Calculated properties

crystal & case & theory & remark & result \\
\hline
HCOOH(a) → CHOH(a) + O(a) on the Mo(111) facet & - & r²SCAN+rVV10//rev-vdW-DF2 & not checked against measurements & reaction energy relative to isolated adsorbed species, without coadsorbate interactions -0.53 eV \\
MgCl$_2$(10$\bar{1}$4) slab & ligand transfer Cl* + H(Me2amd) → Me2amd* + HCl (Me2amd = N,N'-dimethylacetamidinate), which hands Me2amd to a top Mg atom (originally bonded to 5 Cl), 1.56 nm² cell & r²SCAN+rVV10 & not checked against measurements; the product has a lower form & ΔE$_r$ from isolated reactants to desorbed products 0.99 eV; energy of the desorbed gaseous product relative to its adsorbed state 0.61 eV \\